| Crystal | Space group | System | Method | Work function [eV] |
|---|---|---|---|---|
| ordered Cs<sub>0.25</sub>K<sub>0.75</sub> | P6<sub>3</sub>/mmc, No. 194 | (10-12)-oriented surface | r2SCAN+rVV10 | 2.21 |
| MgNiIn | Fddd, No. 70 | (013)-oriented surface, non-spin-polarized | PBEsol | 3.93 |